Simulation summary

1. Cd$_{2}$Ga$_{2}$O$_{5}$ (P$\bar{3}$m1), external pressure of 4 GPa: rev-vdW-DF2 average volume per atom 11 Å3/atom